Task: estimate the HSE result for the (10-11) surface of hexagonal FeGe [P6/mmm] (7.7 Å film) (remark: doubtful).
Answer: work function 4.7 eV

Q: What does GGA-PBEsol give for Mn1 Pd4 Ti3(1 1 0) surface [P4/mmm] (8.7-Å-thick slab)?
A: The work function is 4.5 eV.

Task: estimate the r2SCAN+rVV10 result for the (11-20) surface of La6Co2Pd [P-31m] (7.0 Å film).
Answer: work function 2.8 eV

Q: What does r²SCAN give for Ni1 Si2 Y1 Zn1(1 0 0) surface [I4̄m2] (7.8-Å-thick slab)?
A: The work function is 4.2 eV.

Task: estimate the EV93 result for Mg1 Sc3 Zn1(0 1 0) surface [Cmcm] (9.5-Å-thick slab).
Answer: work function 2.9 eV

Task: estimate the WC result for Cu1 Ni1 Sr2(112̄0) surface [R3m] (6.2-Å-thick slab).
Answer: work function 1.9 eV

Task: estimate the r²SCAN result for a sheet of HfTe [P4/nmm] (2 layers).
Answer: work function 3.4 eV

Task: estimate the GGA-PBEsol result for C4 Hf5 N1(1 0 0) surface [C2/m] (14.1-Å-thick slab).
Answer: work function 4.1 eV

When O2 V1 (P21/c) is measured, the work function is 4.81 eV.
Q: What does r²SCAN give for O2 V1(1 0 0) surface [I4/m] (10.0-Å-thick slab)?
A: The work function is 5.9 eV.

Q: What does HISS give for B1 Hf1(0 0 1) surface [Cmcm] (9.6-Å-thick slab)?
A: The work function is 3.2 eV.

Q: What does r2SCAN+SOC give for Sn2 Ta1(0001) surface [P6₄22] (9.8-Å-thick slab)?
A: The work function is 4.3 eV.

Q: What does HSE give for B2 Co1 Fe2 Pt1(1 1 0) surface [Fmm2] (5.5-Å-thick slab) (remark: doubtful)?
A: The work function is 4.4 eV.

Task: estimate the r2SCAN+SOC result for the (010) surface of Hf2NbAl [Cmcm] (14.8 Å film).
Answer: work function 3.8 eV

Q: What does HSE give for a (110) thin film of Hf3 Pt2 Sc1 (~8 Å thick, indexed on the ordered crystal's axes)?
A: The work function is 3.3 eV.

Q: What does HSE give for Nb1 W1(1 1 1) surface [Fd3̄m] (18.5-Å-thick slab)?
A: The work function is 3.6 eV.

Q: What does r²SCAN give for the (110) surface of InNiSb [F-43m] (8.7 Å film)?
A: The work function is 4.4 eV.

Q: What does GGA-PBEsol give for La4 S1 Sb1 Se2(1 1 0) surface [Imma] (12.2-Å-thick slab)?
A: The work function is 2.8 eV.

Task: estimate the optB86b-vdW result for rock-salt PuSb(0 0 1) surface (6.1-Å-thick slab).
Answer: work function 4.6 eV

Q: What does optB88-vdW give for Al2 Ba1 Pt1(112̄0) surface [R3m] (4.4-Å-thick slab)?
A: The work function is 3.3 eV.

Q: What does r²SCAN give for the (110) surface of HfZr3N4 [P4/mmm] (9.1 Å film)?
A: The work function is 2.0 eV.

Q: What does r2SCAN+SOC give for Hf2 N6 Sc1 Zr3(0 1 0) surface [C2/m] (14.4-Å-thick slab)?
A: The work function is 3.0 eV.

Task: estimate the r²SCAN result for In2 La4 O1(1 0 0) surface [I4/mmm] (7.3-Å-thick slab).
Answer: work function 2.7 eV

Q: What does r²SCAN give for Ag1 Au1 Sr1(112̄0) surface [P6̄m2] (7.1-Å-thick slab)?
A: The work function is 3.4 eV.

Task: estimate the HISS result for Co1 Ir1(101̄0) surface [P3̄m1] (4.6-Å-thick slab) (remark: doubtful).
Answer: work function 5.2 eV